Calculated properties

an isolated pair of neutral La and Pb atoms, lowest electronic state found, spin-unrestricted
functional: scalar-relativistic r2SCAN
remark: spin-contaminated, so the true ground state's may differ
2M_S at R = 0.7 Å: 1
2M_S at R = 1 Å: 1